Calculated properties

fluorinated bixbyite In2O3(111) with 3.4 F/nm², ligand transfer F* + AlCl(CH3)2 → CH3* + AlFCl(CH3), which hands CH3 to a top In atom (originally bonded to 3 O and 3 F; already with 1 CH3 in place of as many F), lateral cell area of 1.78 nm²
functional: r2SCAN+rVV10
remark: the ligand ends on another atom
d(C-In) in the product for the intended bond: 4.78 Å